First-principles data

[HSE06 on r2SCAN geometries] amorphous form of InGaZnO4, O atom (bonded to 1 In, 1 Ga and 1 Zn; 3.58 Å from the defect) at interstitial H (charge -1; as a hydroxyl; nearest metals Ga at 2.3 Å, In at 2.8 Å, In at 2.9 Å, In at 3.2 Å and In at 3.3 Å) (remark: such values missed their lab check; a learned potential made the glass; it may ionize in a larger cell; metals trap two of the electrons, and in HSE06 such forms are almost never as stable as charge +1): quadrupole coupling C_Q of ¹⁷O = 5.20 MHz